Computed values

We ran r²SCAN on HfTaMo₁₄ (Cmmm, #65) and found that its ⟨q_Bader⟩(Hf) is 1.18 e, its ⟨q_Bader⟩(Ta) is 0.55 e and its ⟨q_Bader⟩(Mo) is -0.12 e.
When tau-Sc₂Ni₂₁B₆ is calculated with r²SCAN, the ⟨q_Bader⟩(Sc) is 1.57 e, the ⟨q_Bader⟩(Ni) is -0.06 e and the ⟨q_Bader⟩(B) is -0.30 e.
We ran r2SCAN+rVV10 on Cs2KScSb2 (Ibam) and found that its ⟨q_Bader⟩(Cs) is 0.70 e, its ⟨q_Bader⟩(K) is 0.72 e, its ⟨q_Bader⟩(Sc) is 1.56 e and its ⟨q_Bader⟩(Sb) is -1.84 e.
When Y₆AlS₅ (C2/m, #12) is calculated with r²SCAN, the ⟨q_Bader⟩(Y) is 1.69 e, the ⟨q_Bader⟩(Al) is -1.93 e and the ⟨q_Bader⟩(S) is -1.64 e.